DFT results

Within PET-OMat-S (machine-learned potential), As substituting for Te (next to 3 Cd and 1 Mg) in MgCdTe2 (P3m1) (1 in 18) is found to have a substitution energy E_sub of 1.06 eV.
Within MACE-MPA-0 (machine-learned potential), triclinic Al3InGa2N6 (P1) is found to have a formation energy from the elements of -0.89 eV per atom.
Within DFT-LDA, the (0001) surface of C40 NbSi2 (P6222) (8.8 Å film) is found to have a density of states N(E) averaged over approximately EF ± 0.2 eV of 0.798 states/eV per atom.
Within DFT (PBE), orthorhombic Ga4AlP5 (Imm2) is found to have a lattice parameter along the a axis of 3.895 angstrom, a lattice parameter b of 19.46 angstrom, a lattice parameter c of 5.500 angstrom, a mass density of 3.671 g/cm3, an avg. NN distance rNN of 2.381 angstrom and an average distance from P to its 4 nearest neighbors of 2.383 angstrom.
BaCaPt3O8 (R3m) was studied in HSE06 hybrid DFT (remark: doubtful: it includes the strain energy of another functional's geometry), where its ΔE_mix vs. R-3m Ca2Pt3O8 and R-3m Ba2Pt3O8 equals 31.99 meV/atom.
Neutral Va_O (site 4 of 4) in rhombohedral MgZn5O6 (R3) (24-atom simulation cell, with respect to the elemental phases) was studied in DFT (PBEsol) (remark: doubtful: it includes the strain energy of another functional's geometry), where its formation energy equals 4.01 eV.
Within HSE06@PBE, a (10-10) slab of MgTe (thickness ~12 Å, S replacing the outermost Te atoms) is found to have an electron affinity χ of 3.09 eV.
Within HSE06@PBE, the rhombohedral Li2NbBiO6(11-20) surface (R-3) (d_slab = 10.4 Å) is found to have an ionization potential of 8.40 eV.
The (001) surface of alpha-MoSi2 (I4/mmm) (15.6 Å film) was studied in DFT (PBEsol), where its electron work function equals 4.51 eV. In the lab, MoSi2 (I4/mmm) shows a work function of 4.73 eV.
Within DFT-LDA, neutral Va_Pb (site 2 of 2) in monoclinic Pb4SnSe5 (C2/m) (30-atom simulation cell, with respect to the elemental phases) (remark: doubtful: it includes the strain energy of another functional's geometry) is found to have a formation energy of 1.96 eV.
Within HSE06@PBE, the (010) surface of GaAl2As2P (Cm) (6.0 Å film) is found to have a calculated electronic band gap of 1.03 eV.
Within AM05, a neutral H interstitial in WO3 (Cmcm) (32-atom cell, from the pure elements) (remark: doubtful: it includes the strain energy of another functional's geometry) is found to have a formation energy of 2.58 eV.
AlIn5P2As3Sb (P1) was studied in DFT (PBE), where its G_Hill equals 26.86 GPa, its E_VRH equals 68.65 GPa, its maximum phonon frequency at Γ (simulation cell) equals 381.9 cm-1, its ΔE_mix vs. Cm Al6P2As3Sb and Cm In6P2As3Sb equals -2.606 meV/atom, its polycrystalline Poisson's ratio ν (Hill average) equals 0.278 and its empirically predicted hardness HV equals 4.056 GPa.
Within r2SCAN meta-GGA, the monoclinic BaSeO3(010) surface (P2_1/m) (d_slab = 8.5 Å) (remark: doubtful: it includes the strain energy of another functional's geometry) is found to have a surface energy γ of 0.56 J m-2.
Within DFT (PBEsol), neutral Va_O (next to 1 Si) in tetragonal Hf2GeSiO8 (I-4) (24-atom simulation cell, with respect to the elemental phases) (remark: doubtful: it includes the strain energy of another functional's geometry) is found to have a formation energy of 6.03 eV.
the monoclinic PdPtTe2(001) surface (C2/m) (d_slab = 6.8 Å) was studied in DFT (PBE), where its density of states N(E) averaged over approximately EF ± 0.2 eV equals 0.541 states/eV per atom.
Within rev-vdW-DF2, MoSSe (C2/m) (remark: doubtful) is found to have an electron effective mass m* of 0.55 m₀.
Within DFT (PBE), monoclinic Ag2CuNiAu4Sn4 (C2/m) is found to have a formation energy from the elements of -0.09 eV per atom.
Within DFT (PBEsol), a neutral O vacancy (next to 2 Ti and 1 V) in HfTi2VO8 (P2/m) (24-atom cell) (remark: doubtful) is found to have a largest atomic spin magnetic moment of 1.676 Bohr magnetons.
monoclinic LaScY2O6 (Cm) was studied in DFT (PBEsol), where its electron effective mass m* equals 1.03 m₀.
Within DFT (PBEsol), the tetragonal GeSiO4(001) surface (P-42_1m) (d_slab = 5.6 Å) is found to have an electron affinity χ of 5.12 eV.
Within r2SCAN+D3(BJ)-ATM, a 2D sheet of orthorhombic WMoSe4 (Pmmn) (N = 3 layers) is found to have an electron affinity χ of 3.93 eV.
Within DFT (PBEsol), hexagonal CsHfBr3 (P6_3/mmc) is found to have a formation energy from the elements of -1.45 eV per atom.
the hexagonal Na3Bi(0001) surface (P6_3/mmc) (d_slab = 19.2 Å) was studied in DFT-LDA, where its ionization potential equals 3.01 eV.